DFT results

AgTeSe4(110) surface (P2/c), 7.9 Å slab by r²SCAN => workfunction 5.09 eV